Calculated properties

In2AgCuCl8 [P-4] was studied in GGA-PBEsol, where its formation energy equals -0.88 eV/atom.
Within PBEsol+D3(BJ), Ge3N4 [P31c] is found to have a mean electronic relative permittivity of 4.963.
SnZrO3 [R3m] (+0.5% biaxial strain in the (0001) plane) was studied in GGA-PBEsol, where its lattice constant a equals 5.914 Å, its lattice constant c equals 7.195 Å, its density equals 5.896 g/cm³, its mean distance to the nearest neighbour equals 2.067 Å, its shortest distance from O to its first shell of neighbours equals 2.027 Å and its longest distance from O to its first shell of neighbours equals 2.225 Å.
SrCaTi$_2$O$_6$ [P4/mmm] was studied in r2SCAN meta-GGA, where its calculated smallest direct gap equals 2.382 eV.